Task: estimate the HSE06 result for the tantalum-lanthanum pair (Ta$_{Hf}$–La$_{Hf}$) in o-hafnium oxide in Pca2$_{1}$ (charge +1, spin 1/2, about C1 symmetry, nucleus: Hf with 7 O at 2.02 to 2.24 Å, 2.09 Å from the atom with the most spin) (remark: a lower, rearranged state exists; the electron may be partly the host's own; the isotropic part lacks core polarization).
Answer: Hf-177 isotropic HFCC -25.5 MHz and dipolar ¹⁷⁷Hf hyperfine coupling constant T (A∥ = a$_{iso}$ + 2T) -0.89 MHz